Simulation summary

When a two-dimensional structure of TaMoS2Se2 is calculated with r2SCAN, the lattice constant a is 3.342 Å, the lattice constant b is 5.796 Å and the height between the outermost atoms is 3.204 Å.
We ran HSE06 on monoclinic KRhS2 (C2/m, monoclinic) and found that its lattice constant a is 3.641 Å, its lattice constant c is 6.994 Å, its density is 4.263 g/cm³, its mean distance to the nearest neighbour is 2.586 Å and its mean distance from S to its 3 nearest neighbours is 2.400 Å.
When CsNbCl6 (R-3m) is calculated with r2SCAN, the lattice constant a is 6.924 Å and the lattice constant c is 18.86 Å.
We ran r2SCAN on Ni substituting for Si (site 3 of 3) in La2RhPt3Si4 (P-4m2) (25% Ni) and found that its lattice constant a is 4.221 Å, its lattice constant c is 10.09 Å, its mean distance from the doped site to its 5 nearest neighbours is 2.568 Å and its change in volume per atom is -0.472 %.
When Sn substituting for S (site 8 of 8) in ZnS (P3m1) (4.17% Sn) is calculated with r2SCAN, the lattice constant a is 3.818 Å, the lattice constant c is 25.29 Å, the mean distance from the doped site to its 4 nearest neighbours is 2.600 Å and the change in volume per atom is 1.932 %.
We ran r2SCAN on cubic V6CoRh (Pm-3, cubic) and found that its lattice constant a is 4.691 Å, its density is 7.522 g/cm³, its mean distance to the nearest neighbour is 2.386 Å and its mean distance from Co to its 12 nearest neighbours is 2.614 Å.
When a fluorine atom occupying an oxygen lattice site (F_{O}) (site 3 of 3) in triclinic Ba2LaRuO6 (P-1, triclinic) (substituted fraction x = 1/24) is calculated with r2SCAN (remark: not the ground state), the lattice constant a is 6.033 Å, the lattice constant b is 6.022 Å, the lattice constant c is 6.088 Å, the mean distance from the doped site to its nearest neighbour is 2.135 Å and the change in volume per atom is 0.368 %.
When Rb substituting for Ba in Ba2Pt6GaGe (R-3m) (1 in 6) is calculated with r2SCAN, the lattice constant a is 6.731 Å, the lattice constant c is 16.71 Å, the mean distance from the doped site to its 13 nearest neighbours is 3.543 Å and the change in volume per atom is 0.011 %.
We ran r2SCAN on a cerium atom occupying a lanthanum lattice site (Ce_{La}) in tetragonal LaPdGa5 (P4/mmm, tetragonal) (substituted fraction x = 1/4) and found that its lattice constant a is 4.427 Å, its lattice constant c is 6.997 Å, its mean distance from the doped site to its 14 nearest neighbours is 3.116 Å and its change in volume per atom is -1.231 %.
We ran r2SCAN on a selenium atom occupying a chlorine lattice site (Se_{Cl}) (6-fold site) in tetragonal RbCl2 (I4/mmm, tetragonal) (substituted fraction x = 1/20) and found that its lattice constant a is 4.498 Å, its lattice constant c is 20.66 Å and its change in volume per atom is -1.320 %.
We ran r2SCAN on a gold atom occupying an aluminum lattice site (Au_{Al}) in CsCl-type cobalt monoaluminide (substituted fraction x = 1/16) and found that its lattice constant a is 2.839 Å, its mean distance from the doped site to its 8 nearest neighbours is 2.529 Å and its change in volume per atom is 1.729 %.
We ran r2SCAN on a germanium atom occupying a gallium lattice site (Ge_{Ga}) (site 2 of 4) in trigonal InGa2AsSb2 (P3m1, trigonal) (substituted fraction x = 1/12) and found that its lattice constant a is 4.336 Å, its lattice constant c is 21.39 Å, its mean distance from the doped site to its 4 nearest neighbours is 2.705 Å and its change in volume per atom is 0.802 %.
When In6GaP5As2 (Cm) is calculated with r2SCAN, the lattice constant a is 7.224 Å, the lattice constant b is 4.171 Å and the lattice constant c is 24.02 Å.
When tetragonal YSc2Rh3 (P4/mmm, tetragonal) is calculated with r2SCAN, the lattice constant a is 3.270 Å and the lattice constant c is 9.904 Å.
We ran r2SCAN on cubic YScAuAg (F-43m, cubic) and found that its lattice constant a is 7.007 Å, its density is 8.469 g/cm³, its mean distance to the nearest neighbour is 3.034 Å and its shortest distance between two atoms is 3.034 Å.
When cubic NbCo4Pt (F-43m, cubic) is calculated with r2SCAN, the lattice constant a is 6.708 Å.